Calculated properties

## reaction AlCl3* → AlCl2* + Cl* on Al-terminated γ-TiAl(110) precovered with 17.5 Al per nm², supercell area of 1.37 nm²
rev-vdW-DF2 results
length of the breaking Al-Cl bond in the transition state: 3.02 Å
absolute value of the transition-state imaginary frequency, frozen slab: 32 1/cm
net Bader charge of the adsorbate at the transition state: -1.22 e
ΔZPE‡ (forward): -0.02 eV